Within HSE06+SOC, the InP/Zn0.5Hg0.5Se heterojunction (substrate: InP(110)) is found to have a valence band offset (InP relative to Zn0.5Hg0.5Se) of 0.0396 eV, a theoretical band gap Eg of InP of 1.38 eV and a theoretical band gap Eg of Zn0.5Hg0.5Se of 0.850 eV.
the β-Ga1.5In0.5O3/β-Al0.75In0.5Ga0.75O3 heterojunction (substrate: β-In0.25Ga1.75O3(010)) was studied in a dielectric-dependent hybrid+SOC (remark: this method failed a lab check: barrier for holes), where its valence band offset (β-Ga1.5In0.5O3 relative to β-Al0.75In0.5Ga0.75O3) equals 0.0192 eV.
Within a dielectric-dependent hybrid+SOC, the SrTi0.5Sn0.5O3/AgNbO3 heterojunction (substrate: SrTiO3(001)) is found to have a valence band offset (SrTi0.5Sn0.5O3 relative to AgNbO3) of -1.23 eV, a theoretical band gap Eg of SrTi0.5Sn0.5O3 of 5.31 eV and a theoretical band gap Eg of AgNbO3 of 2.18 eV.
Within a dielectric-dependent hybrid+SOC, Ba0.5Pb0.5HfO3/BaSnO3 on BaSnO3(001) is found to have a valence band offset (Ba0.5Pb0.5HfO3 relative to BaSnO3) of 0.892 eV, a theoretical band gap Eg of Ba0.5Pb0.5HfO3 of 4.46 eV and a theoretical band gap Eg of BaSnO3 of 3.03 eV.
Al0.1875Ga0.8125N/Al0.5Ga0.5N on Al0.1875Ga0.8125N(10−10) was studied in HSE06+SOC (remark: this method failed a lab check: barrier for holes), where its valence band offset (Al0.1875Ga0.8125N relative to Al0.5Ga0.5N) equals 0.165 eV.
the SrSnO3/YScO3 heterojunction (substrate: YScO3(001)) was studied in a dielectric-dependent hybrid+SOC, where its valence band offset (SrSnO3 relative to YScO3) equals -0.912 eV, its theoretical band gap Eg of SrSnO3 equals 4.60 eV and its theoretical band gap Eg of YScO3 equals 6.72 eV.
Within a dielectric-dependent hybrid+SOC, Sr0.5Ca0.5Zr0.5Ti0.5O3/KTa0.75Nb0.25O3 on SrTiO3(001) is found to have a valence band offset (Sr0.5Ca0.5Zr0.5Ti0.5O3 relative to KTa0.75Nb0.25O3) of -0.0340 eV, a theoretical band gap Eg of Sr0.5Ca0.5Zr0.5Ti0.5O3 of 4.66 eV and a theoretical band gap Eg of KTa0.75Nb0.25O3 of 3.55 eV.
the Ga0.5625Al0.4375As/Ge heterojunction (substrate: GaAs(110)) was studied in HSE06+SOC, where its valence band offset (Ga0.5625Al0.4375As relative to Ge) equals -0.875 eV, its theoretical band gap Eg of Ga0.5625Al0.4375As equals 1.92 eV and its theoretical band gap Eg of Ge equals 0.711 eV.
the β-Ga2O3/β-Al1.25In0.5Ga0.25O3 heterojunction (substrate: β-Ga2O3(−201)) was studied in a dielectric-dependent hybrid+SOC (remark: this method failed a lab check: barrier for holes), where its valence band offset (β-Ga2O3 relative to β-Al1.25In0.5Ga0.25O3) equals -0.0884 eV.
Within a dielectric-dependent hybrid+SOC, the BaTiO3/LaScO3 heterojunction (substrate: BaSn0.5Ge0.5O3(001)) is found to have a valence band offset (BaTiO3 relative to LaScO3) of 0.269 eV, a theoretical band gap Eg of BaTiO3 of 3.14 eV and a theoretical band gap Eg of LaScO3 of 6.18 eV.
the SrZrO3/LaScO3 heterojunction (substrate: LaScO3(001)) was studied in a dielectric-dependent hybrid+SOC, where its valence band offset (SrZrO3 relative to LaScO3) equals -0.536 eV, its theoretical band gap Eg of SrZrO3 equals 5.90 eV and its theoretical band gap Eg of LaScO3 equals 6.17 eV.
the In0.3125Al0.3125Ga0.375N/Ga0.5Al0.5N heterojunction (substrate: GaN(0001)) was studied in HSE06+SOC (remark: this method failed a lab check: barrier for holes), where its valence band offset (In0.3125Al0.3125Ga0.375N relative to Ga0.5Al0.5N) equals 0.356 eV.
LaGaO3/LaAl0.75Y0.25O3 on LaGaO3(001) was studied in a dielectric-dependent hybrid+SOC, where its valence band offset (LaGaO3 relative to LaAl0.75Y0.25O3) equals -0.0395 eV, its theoretical band gap Eg of LaGaO3 equals 5.82 eV and its theoretical band gap Eg of LaAl0.75Y0.25O3 equals 6.36 eV.
Within a dielectric-dependent hybrid+SOC, the β-AlGaO3/β-Ga2O3 heterojunction (substrate: β-AlGaO3(010)) (remark: this method failed a lab check: barrier for holes) is found to have a valence band offset (β-AlGaO3 relative to β-Ga2O3) of -0.0182 eV.
the GaN/Ga0.875In0.125N heterojunction (substrate: GaN(10−10)) was studied in HSE06+SOC (remark: this method failed a lab check: barrier for holes), where its valence band offset (GaN relative to Ga0.875In0.125N) equals -0.146 eV.
Within HSE06+SOC, Hg0.25Mg0.75S0.875Te0.125/AlP0.375Sb0.625 on InP(110) is found to have a valence band offset (Hg0.25Mg0.75S0.875Te0.125 relative to AlP0.375Sb0.625) of -1.29 eV, a theoretical band gap Eg of Hg0.25Mg0.75S0.875Te0.125 of 2.18 eV and a theoretical band gap Eg of AlP0.375Sb0.625 of 1.37 eV.
the β-In0.5Al0.5GaO3/β-AlGa0.5In0.5O3 heterojunction (substrate: β-Al0.25In0.25Ga1.5O3(−201)) was studied in a dielectric-dependent hybrid+SOC (remark: this method failed a lab check: barrier for holes), where its valence band offset (β-In0.5Al0.5GaO3 relative to β-AlGa0.5In0.5O3) equals 0.192 eV.
the GaN/In0.1875Al0.375Ga0.4375N heterojunction (substrate: GaN(10−10)) was studied in HSE06+SOC (remark: this method failed a lab check: barrier for holes), where its valence band offset (GaN relative to In0.1875Al0.375Ga0.4375N) equals 0.0996 eV.
Within a dielectric-dependent hybrid+SOC, the KSbO3/KNbO3 heterojunction (substrate: SrTiO3(001)) is found to have a valence band offset (KSbO3 relative to KNbO3) of -0.371 eV, a theoretical band gap Eg of KSbO3 of 1.44 eV and a theoretical band gap Eg of KNbO3 of 2.98 eV.
Within a dielectric-dependent hybrid+SOC, the AgTaO3/PbTiO3 heterojunction (substrate: SrTiO3(001)) is found to have a valence band offset (AgTaO3 relative to PbTiO3) of -0.567 eV, a theoretical band gap Eg of AgTaO3 of 3.28 eV and a theoretical band gap Eg of PbTiO3 of 2.41 eV.
Within HSE06+SOC, the Al0.625Ga0.375As0.8125Sb0.1875/Ge heterojunction (substrate: Ge(110)) is found to have a valence band offset (Al0.625Ga0.375As0.8125Sb0.1875 relative to Ge) of -0.673 eV, a theoretical band gap Eg of Al0.625Ga0.375As0.8125Sb0.1875 of 1.49 eV and a theoretical band gap Eg of Ge of 0.716 eV.
the In0.3125Al0.6875As0.3125Sb0.6875/In0.3125Ga0.6875As0.3125Sb0.6875 heterojunction (substrate: InAs(110)) was studied in HSE06+SOC, where its valence band offset (In0.3125Al0.6875As0.3125Sb0.6875 relative to In0.3125Ga0.6875As0.3125Sb0.6875) equals -0.267 eV and its theoretical band gap Eg of In0.3125Al0.6875As0.3125Sb0.6875 equals 1.36 eV.
the Ge0.90625Si0.09375/Mg0.875Hg0.125S heterojunction (substrate: GaAs(110)) was studied in HSE06+SOC, where its valence band offset (Ge0.90625Si0.09375 relative to Mg0.875Hg0.125S) equals 2.63 eV, its theoretical band gap Eg of Ge0.90625Si0.09375 equals 0.745 eV and its theoretical band gap Eg of Mg0.875Hg0.125S equals 3.42 eV.
the Hg0.0625Zn0.6875Cd0.25Se/Ga0.0625Al0.9375As heterojunction (substrate: Ga0.0625Al0.9375As(110)) was studied in HSE06+SOC, where its valence band offset (Hg0.0625Zn0.6875Cd0.25Se relative to Ga0.0625Al0.9375As) equals -0.307 eV, its theoretical band gap Eg of Hg0.0625Zn0.6875Cd0.25Se equals 1.76 eV and its theoretical band gap Eg of Ga0.0625Al0.9375As equals 1.99 eV.
the ZnSe/Ga0.25Al0.75As heterojunction (substrate: Ge(110)) was studied in HSE06+SOC, where its valence band offset (ZnSe relative to Ga0.25Al0.75As) equals -0.640 eV, its theoretical band gap Eg of ZnSe equals 2.32 eV and its theoretical band gap Eg of Ga0.25Al0.75As equals 1.95 eV.
the La0.5Bi0.5Ga0.5Y0.5O3/PbZrO3 heterojunction (substrate: PbHfO3(001)) was studied in a dielectric-dependent hybrid+SOC, where its valence band offset (La0.5Bi0.5Ga0.5Y0.5O3 relative to PbZrO3) equals -0.347 eV, its theoretical band gap Eg of La0.5Bi0.5Ga0.5Y0.5O3 equals 3.92 eV and its theoretical band gap Eg of PbZrO3 equals 3.62 eV.
Within a dielectric-dependent hybrid+SOC, the LaAlO3/Bi0.5La0.5AlO3 heterojunction (substrate: Sr0.5Pb0.5GeO3(001)) is found to have a valence band offset (LaAlO3 relative to Bi0.5La0.5AlO3) of -0.392 eV, a theoretical band gap Eg of LaAlO3 of 5.58 eV and a theoretical band gap Eg of Bi0.5La0.5AlO3 of 4.26 eV.
Within HSE06+SOC, the Zn0.5Hg0.5S/Ge heterojunction (substrate: Ge(110)) is found to have a valence band offset (Zn0.5Hg0.5S relative to Ge) of -1.49 eV, a theoretical band gap Eg of Zn0.5Hg0.5S of 1.57 eV and a theoretical band gap Eg of Ge of 0.716 eV.
the Al0.4375In0.5625P/Ge heterojunction (substrate: MgS0.5625Se0.4375(110)) was studied in HSE06+SOC, where its valence band offset (Al0.4375In0.5625P relative to Ge) equals -1.31 eV, its theoretical band gap Eg of Al0.4375In0.5625P equals 2.17 eV and its theoretical band gap Eg of Ge equals 0.281 eV.
the Sn0.09375Ge0.90625/Cd0.1875Zn0.8125Se heterojunction (substrate: Ge(110)) was studied in HSE06+SOC, where its valence band offset (Sn0.09375Ge0.90625 relative to Cd0.1875Zn0.8125Se) equals 1.64 eV, its theoretical band gap Eg of Sn0.09375Ge0.90625 equals 0.364 eV and its theoretical band gap Eg of Cd0.1875Zn0.8125Se equals 2.07 eV.
the ZnO/Mg0.125Cd0.125Zn0.75O heterojunction (substrate: ZnO(10−10)) was studied in HSE06+SOC (remark: this method failed a lab check: barrier for holes), where its valence band offset (ZnO relative to Mg0.125Cd0.125Zn0.75O) equals 0.0472 eV.
the Ag0.5K0.5TaO3/Sr0.5Ca0.5Sn0.25Ti0.75O3 heterojunction (substrate: Ag0.5K0.5TaO3(001)) was studied in a dielectric-dependent hybrid+SOC, where its valence band offset (Ag0.5K0.5TaO3 relative to Sr0.5Ca0.5Sn0.25Ti0.75O3) equals 0.285 eV, its theoretical band gap Eg of Ag0.5K0.5TaO3 equals 3.58 eV and its theoretical band gap Eg of Sr0.5Ca0.5Sn0.25Ti0.75O3 equals 3.94 eV.